Calculated properties

Formula & Symmetry & Case & Functional & Remark & Result \\
\hline
orthorhombic ordered TiAuAl$_{0.5}$In$_{0.5}$ & #38 & - & r2SCAN & - & G$_{VRH}$ 53.02 GPa; VRH-averaged elastic modulus E 140.6 GPa; formation energy referenced to the P63/mmc phases of TiAuAl and TiAuIn 25.15 meV atom⁻¹; ν (Hill average) 0.326; longitudinal wave velocity of the polycrystalline aggregate 4.517 km s⁻¹; S-wave velocity of the polycrystalline material 2.295 km s⁻¹ \\
cubic barium silicide & - & tantalum atom occupying a barium lattice site, Ta doping level: 25% & HSE06 & - & theoretical energy gap between occupied and unoccupied states 0.000 eV \\
cubic TaCo$_{2}$ & #227 & indium atom occupying a cobalt lattice site, 1/16 substitution & SevenNet-l3i5 (machine-learned potential) & - & substitutional energy 1.68 eV \\
monoclinic ordered GeS$_{0.125}$Se$_{0.25}$Te$_{0.625}$ & #6 & antimony atom occupying a germanium lattice site (site 8 of 8), 1/16 substitution & r2SCAN & - & length of lattice vector a 9.948 angstrom; b lattice parameter 4.091 angstrom; cell length c 11.30 angstrom; average distance from the dopant site to its 6 nearest neighbors 3.077 angstrom; change in average atomic volume 1.438 % \\
Ba2Pt3AgSn4 & P-4m2 & - & r2SCAN & - & length of lattice vector a 4.782 angstrom; cell length c 10.79 angstrom \\
cubic Sr$_{2}$TiRuO$_{6}$ & #225 & barium atom occupying a strontium lattice site, 1/8 substitution & HSE06 & doubtful & DOS within ~0.4 eV of E$_{F}$ 0.040 states/eV per atom \\
ScBi2AlO6 & P21/c & Si substituting for Bi, 1 in 8 & HSE06 & - & theoretical widest DOS gap near the Fermi level E$_{F}$ 1.948 eV; theoretical energy gap between occupied and unoccupied states 1.510 eV; net μ$_{spin}$ per cell 1 Bohr magnetons \\
tetragonal Zr$_{4}$NiP (101) & #124 & film thickness 8.1 Å & r2SCAN & - & surface energy γ 1.80 J m⁻² \\